Computed values

Li adatom on free-standing O-doped 1H-MoTe₂ monolayer (one upper-face Te replaced by O), deposited from above, final relaxed position
functional: r2SCAN+rVV10
Bader charge of Li: 0.91 e
Hirshfeld moment of Li: 0.01 μB
net spin moment: 1 μB
shortest Li-O distance: 1.81 Å
shortest Li-Mo distance: 2.85 Å

amorphous In-Ga-Zn-O (In:Ga:Zn = 2:1:2), In atom (bonded to 4 O and 1 H; to 5 O without the defect; 2.10 Å from the defect) at an O vacancy holding one H (charge +1; as H on metal; the missing O was bonded to 3 In; nearest metals In at 2.1 Å, In at 2.1 Å, In at 2.6 Å, In at 3.3 Å and Zn at 3.5 Å)
functional: r²SCAN
remark: not checked against measurements; a learned potential made the glass; without the cell's charged background, about 0.2 eV higher per unit of positive charge; with the core hole its sign may differ
initial-state In 1s binding-energy shift (relative to its element's mean in the defect-free film): 0.63 eV
initial-state In 1s binding-energy shift (relative to the same atom without the defect): 0.59 eV

Rh atom dissolved interstitially in amorphous Ta₅₀Si₂₀N₃₀, relaxation started from the biggest holes in the network, averaged over sites
functional: r²SCAN
remark: not checked against measurements; a learned potential made the glass; the glass settled further at some sites
solution energy (against bulk Rh): -0.78 eV

HiPr-amd adsorbed on Co/Si-terminated CoSi2(110), HiPr-amd: N,N'-diisopropylacetamidine
functional: rev-vdW-DF2
shortest bond from adsorbate C to surface Si: 1.94 Å
shortest bond from adsorbate N to surface Si: 1.79 Å
shortest bond from adsorbate N to surface Co: 2.13 Å
longest C-C bond length within the adsorbate: 1.53 Å
longest C-N bond length within the adsorbate: 1.56 Å

5-layer stack of InSe in AbbA BccB CaaC AbbA BccB stacking, registry given bottom first, anions in caps
functional: optB86b-vdW
remark: not checked against measurements
spacing between the facing atomic planes of layers 1 and 2 (from the bottom): 3.011 Å
spacing between the facing atomic planes of layers 2 and 3 (from the bottom): 3.009 Å
spacing between the facing atomic planes of layers 3 and 4 (from the bottom): 3.009 Å
spacing between the facing atomic planes of layers 4 and 5 (from the bottom): 3.012 Å

α-phase In₂Se₃ monolayer, uniform polarization reversal at fixed lattice
functional: PBEsol in Quantum ESPRESSO on VASP's geometries
remark: not checked against measurements
switching barrier: 40.99 meV per 5-atom cell

O dangling bond (backed by one Si) with Cl in place of the O near the interface of SiO2 on Si(001) (model 3), 5.4 angstroms inside the SiO₂ (amorphous) from interface 1
functional: r²SCAN
remark: one site in one model; shallow levels aren't counted
stable charge across the gap of Si: 0.00 e

a free-standing (100) film of 6 cation layers cut from monoclinic (P21/c) Hf0.5Zr0.5O2, Hf and Zr in alternate planes, with 2 H2O taken up on each face per 27 Å² cell
functional: one-shot HSE06 on r2SCAN+rVV10 orbitals and geometries
remark: not checked against measurements; sensitive to the arrangement of H; the k-mesh can miss a band edge
ionisation energy (mean of both faces): 7.52 eV
electron affinity (mean of both faces): 1.93 eV
computed band gap (counting any surface states): 5.59 eV

the gas-phase dissociative ionization e⁻ + MoO2(OiPr) → MoO(OiPr)⁺ + O + 2 e⁻
functional: B2GP-PLYP-D3(BJ)//ωB97X-D3(BJ)
remark: not checked against measurements
thermochemical threshold energy at 0 K: 13.97 eV

amorphous In-Zn mixed oxide with a molar In-to-Zn ratio of 1:5, Zn atom (neighbours O at 1.97, 1.99 and 2.01 Å; H at 1.67 Å; nearest metal Zn at 3.00 Å; 1.67 Å from the defect) at interstitial H (charge 0; as H on metal; nearest metals Zn at 1.7 Å, Zn at 1.7 Å, In at 2.8 Å, Zn at 3.0 Å and In at 3.0 Å)
functional: LAK on r2SCAN geometries
remark: a learned potential made the glass; the structure isn't a minimum in HSE06; this form is never the stable one in HSE06
net s spin on the atom (in its PAW sphere): -0.004 electrons
net p spin on the atom (in its PAW sphere): 0.006 electrons
net d spin on the atom (in its PAW sphere): 0.024 electrons

AlMe2Cl adsorbed on bare β-Mo2N(001), coverage 0.69 per nm², intact
functional: r2SCAN+rVV10
remark: the surface is metastable, as it has a lower form
deformation energy of the surface: 0.35 eV
deformation energy of the adsorbate: 1.17 eV
interaction energy of the deformed adsorbate and surface: -4.29 eV
nonlocal dispersion term of the adsorption energy: -0.58 eV

clean α-MoO₃(010) surface, ligand transfer O* + SiF4 → O-SiF3* + F*, which hands F to a top Mo atom (originally bonded to 6 O), surface unit cell of 1.29 nm²
functional: r2SCAN+rVV10
remark: the slab may be too thin
length of the new F-Mo bond in the product: 1.92 Å
length of the new Si-O bond in the product: 1.63 Å

a-Si₃N₄ with an areal density of 4.3 per nm² for NH₂ and 4.3 per nm² for NH, reaction [CH3O3S]* + Mo(CO)6 → [CH3O3S]Mo(CO)5* + CO at a full inhibitor layer of methanesulfonic acid (bound by MeSO3H + NH2* → CH3SO3* + NH3; 3.4 per nm²), lateral cell area 1.16 nm², under 10 Pa of gas
functional: transition-state theory on HSE06-D3(BJ)//r2SCAN+rVV10
remark: not checked against measurements; its edge-sharing tetrahedra may be unusually reactive; one patch of a glass that a learned potential made; the slab has a lower form; with estimated vibrations
Arrhenius activation energy of the reaction from the adsorbed state (250 °C): 1.34 eV
log10 of the rate constant of the reaction from the adsorbed state in s⁻¹ (250 °C): 0.1
log10 of the reverse rate constant in s⁻¹ (250 °C): 10.4
log10 of the reaction probability per collision (250 °C): -10.6

(101)-oriented α-cristobalite SiO₂ with a single-silanol surface concentration of 4.9 × 10¹⁴ cm⁻², surface O atom (bonded to Si, and to Hf of the adsorbate; 0.4 Å below the adsorbate-free surface's top heavy atom) beside the adsorbed product of the step O-H* + Hf(OEt)4 → O-Hf(OEt)3* + EtOH, at a coverage of 0.61/nm²
functional: r2SCAN ΔSCF on r2SCAN+rVV10 geometries
remark: its lab check passed, but had no case like this; the product may have lower forms
core-level O 1s binding energy (from the vacuum level of the adsorbate-free surface, calibrated to one measured line): 536.57 eV
core-level O 1s binding-energy shift (relative to the substrate's own line): -1.40 eV
initial-state part of the O 1s shift (relative to the substrate's own line): -0.84 eV
final-state (screening) part of the O 1s shift (relative to the substrate's own line): -0.56 eV

V(NMe2)4 adsorbed on hydroxylated α-Al2O3(0001), with 15.3 bridging OH per nm², 0.73 intact molecules per nm²
functional: rev-vdW-DF2//r2SCAN+rVV10
remark: not checked against measurements
adsorption energy (negative if bound): -0.66 eV

bare NiSi(010), in the setting Pnma, whose b is the shortest axis, surface Ni atom (bonded to 4 Si, and to Si of the adsorbate; level with the adsorbate-free surface's top heavy atom) beside reacted Si2Cl6 (split into Cl4Si2 (on Ni and Si) and 2 × Cl (on Si)), coverage 0.89 per nm²
functional: r2SCAN ΔSCF on r2SCAN+rVV10 geometries
remark: its lab check passed, but had no case like this; the thin slab distorts; the surface is metastable, as it has a lower form; its calibration, in a metal, may not carry over; other products may be lower
core-level Ni 2p3/2 binding energy (from the Fermi level, calibrated to one measured line): 853.72 eV

adsorbate-free Ta(110), etch step Cl2(g) → 2 Cl (each on 3 Ta) (Cl2 breaking its Cl-Cl bond), surface unit cell of 1.23 nm²
functional: r2SCAN+rVV10
zero-point correction to the reaction energy (from the separated reactants to the product): 0.04 eV

gas-phase reaction TaH5 + HF → TaH4F + H2
functional: transition-state theory on PBE0-D3(BJ)
remark: not checked against measurements; the reactants first form a complex; the barrier from the reactants' complex may be much higher; at the collision or kT/h limit
log10 of the rate per molecule in s⁻¹ under 100 Pa of the co-reactant (200 °C): 7.0
log10 of the rate per molecule in s⁻¹ under 100 Pa of the co-reactant (300 °C): 6.9

a Si dangling bond (backed by three O) near the interface of SiO2 on Si0.5Ge0.5(001) strained to Si, 3.6 Å into the amorphous SiO2 from interface 2, total charge 0, reaction: Si• + H2O → Si-OH + H
functional: LC-ωPBE
remark: one path at one site in one model; an end point may not be fully relaxed; more than one step, with one saddle converged; the path dips below its end; not checked against measurements
reverse barrier: 1.07 eV

InGaZnO₄ quenched into the amorphous state at 270 K ps⁻¹, O atom (bonded to 3 In and 1 Ga; to 2 In and 1 Ga without the defect; 3.60 Å from the defect) at interstitial H (charge +1; as a hydroxyl; nearest metals In at 2.7 Å, Zn at 2.8 Å, In at 2.8 Å, In at 3.1 Å and In at 3.1 Å)
functional: r²SCAN
remark: not checked against measurements; a learned potential made the glass; includes a lasting rearrangement of the glass; without the cell's charged background, about 0.2 eV higher per unit of positive charge; with the core hole its sign may differ
initial-state O 1s binding-energy shift (relative to its element's mean in the defect-free film): 0.38 eV
initial-state O 1s binding-energy shift (relative to the same atom without the defect): 0.54 eV

H₂O₂ on Si(100)-(2×1) with each dimer atom capped by a single H, 0.85 intact molecules per nm²
functional: r2SCAN+rVV10
remark: at best metastable, as a reacted form is lower in r2SCAN+rVV10
deformation energy of the surface: 0.01 eV
deformation energy of the adsorbate: 0.00 eV
interaction energy of the deformed adsorbate and surface: -0.32 eV
nonlocal dispersion term of the adsorption energy: -0.13 eV
zero-point energy change on adsorption: 0.03 eV
highest harmonic wavenumber of the adsorbate: 3657 cm-1

amorphous In-Ga mixed oxide with a molar In-to-Ga ratio of 1:5, In atom (neighbours O at 2.05, 2.10, 2.12, 2.18 and 2.27 Å; nearest metal Ga at 3.00 Å; 4.24 Å from the defect) at an O vacancy (charge +1; the missing O was bonded to 3 Ga; nearest metals Ga at 1.8 Å, Ga at 2.2 Å, Ga at 2.4 Å, Ga at 3.4 Å and Ga at 3.5 Å)
functional: LAK on r2SCAN geometries
remark: a learned potential made the glass; this form is never the stable one in HSE06
net s spin on the atom (in its PAW sphere): -0.001 electrons
net p spin on the atom (in its PAW sphere): -0.001 electrons
net d spin on the atom (in its PAW sphere): 0.000 electrons

molybdenum (space group #229), substitutional In on the Mo site at an edge dislocation with a ⟨100⟩ Burgers vector, slip vector ⟨100⟩ on (011), line sense along ⟨011⟩, one defect per 8.9 Å of dislocation length
functional: PBEsol
distance from In to its nearest atom (in the bulk): 2.78 Å
Löwdin charge of In (in the bulk): -0.79 e

bare tungsten(110), reaction Mo(cht)(CO)3 → Mo(cht)(CO)3* (between the inhibitors; Mo(cht)(CO)3 = tricarbonyl(cycloheptatriene)molybdenum) at a full inhibitor layer of 3-hexyne (bound by hexyne → C6H9* + ½ H2; 3.4 per nm²), less one molecule per cell,, lateral cell area 1.48 nm², under 10 Pa of gas
functional: transition-state theory on optB88-vdW//r2SCAN+rVV10
remark: not checked against measurements; from a constrained structure, not a true saddle; the top may be a constrained point on the way into the layer; with estimated vibrations
log10 of the net rate per site in s⁻¹, ignoring competing reactions (150 °C): 0.0
log10 of the net rate per site in s⁻¹, ignoring competing reactions (250 °C): -0.9
log10 of the net rate per site in s⁻¹, ignoring competing reactions (350 °C): -1.5